Simulation summary

the reaction Ti(CH3)2Cp2* → Ti(CH2)(CH3)Cp2* + H* on Al-terminated Al3Ti(110) was studied in RPBE//rev-vdW-DF2 (remark: this method puts whole depositions too far uphill), where its reaction energy with each species adsorbed separately equals 0.45 eV.